| crystal | symmetry | system | theory | remark | result |
|---|---|---|---|---|---|
| ordered LiTa0.5Nb0.5O3 | Fm-3m, cubic | P = 2.5 GPa | mBJ | doubtful | electron effective mass m* 0.53 m_e |
| MoPAs | Cm, monoclinic | +1.6% [100] uniaxial strain | SevenNet-0 (machine-learned potential) | - | mean atomic volume 16.0 Å^3/atom |
| Na2CuMnF6 | P4mm, tetragonal | - | DFT (r2SCAN) | - | net magnetic moment μ 0.00 μ_B/atom |
| LaBiScAlO6 | I-4, tetragonal | - | DFT-PBEsol | - | mean atomic volume 11.8 Å^3/atom |
| B1 strontium telluride | - | +2% [111] uniaxial strain | DFT-PBE | - | strain energy 1.783 meV per atom; uniaxial stress (tension positive) 0.789 GPa |
| PrScAgZn | P4mm, tetragonal | - | DFT (r2SCAN) | - | density of states within about 0.2 eV of the Fermi energy 1.056 states/eV per atom; average vF 2.722 10⁵ m/s; spin polarisation of the electronic states near the Fermi level 43.48 %; largest on-site spin moment 2.332 μ_B |
| CeNi5 | P6/mmm | at 12 GPa, started as Imm2 | DFT (r2SCAN) | doubtful: it includes the strain energy of another functional's geometry | enthalpy with the P6/mmm phase taken as zero -0.110 meV per atom |
| ZrSi3C4 | Pm, monoclinic | P = 3 GPa | GFN1-xTB (tight binding) | doubtful: it relaxed to a cell whose proportions differ from the given one's by over 8% | mean atomic volume 13.8 Å^3/atom |